{"compound": "rutile TiO2 with 2 Al for Ti and 1 Mo for Ti in 8 formula units", "system": "lowest arrangement found, stress-free, space group Imm2", "method": "r²SCAN+rVV10", "remark": "not checked against measurements; another form of the cell is lower in this method; functionals give different space groups", "maximum deviation of oxygen from its ideal crystallographic position [Å]": 0.05}
{"compound": "perovskite SrZrO3 with 1 Mg for Sr in 8 formula units", "system": "stress-free, space group Pm", "method": "r²SCAN+rVV10", "remark": "not checked against measurements", "maximum deviation of oxygen from its ideal crystallographic position [Å]": 0.78}